HSE06 on r2SCAN geometries predicts that a Zn atom (bonded to 4 O; 3.35 Å from the defect) at interstitial H (charge -1; as a hydroxyl; nearest metals Zn at 2.4 Å, Ga at 2.6 Å, In at 2.6 Å, In at 2.7 Å and Ga at 2.9 Å) in low-density non-crystalline InGaZnO4 (mass density 5.24 g/cm³) (remark: such values missed their lab check; a learned potential made the glass; metals trap two of the electrons, and in HSE06 such forms are almost never as stable as charge +1) has a ⁶⁷Zn NMR quadrupolar coupling parameter C_Q of 51.2 MHz.